Computed values

formula & system & functional & remark & core-level Zn 2p binding-energy shift (relative to its element's mean in the defect-free film) [eV] \\
\hline
amorphous In-Zn-O with In:Zn = 1:3 & Zn atom (neighbours O at 1.91, 1.94 and 2.05 Å; nearest metal Zn at 2.74 Å; 3.91 Å from the defect) at interstitial H (charge +1; as a hydroxyl; nearest metals Zn at 2.3 Å, Zn at 2.4 Å, Zn at 2.5 Å, Zn at 2.6 Å and Zn at 2.7 Å) & LAK ΔSCF on r2SCAN geometries & not checked against measurements; a learned potential made the glass; without the cell's charged background, about 0.2 eV higher per unit of positive charge & 0.97 \\
InGaZnO₄ in a low-density amorphous state at 5.53 g/cm³ & Zn atom (neighbours O at 1.80, 1.88 and 2.20 Å; nearest metal Zn at 2.90 Å; 2.41 Å from the defect) at an O vacancy (charge +2; the missing O was bonded to 2 Ga and 3 Zn; nearest metals Zn at 2.1 Å, Ga at 2.2 Å, Zn at 2.4 Å, Zn at 2.4 Å and Ga at 2.8 Å) & LAK ΔSCF on r2SCAN geometries & not checked against measurements; a learned potential made the glass; includes a lasting rearrangement of the glass; without the cell's charged background, about 0.2 eV higher per unit of positive charge & 0.95 \\